When the (10$\bar{1}$) facet of monoclinic cobalt germanide (Co$_7$Ge$_3$) in No. 12 is calculated with r2SCAN meta-GGA, the work function φ is 4.40 eV.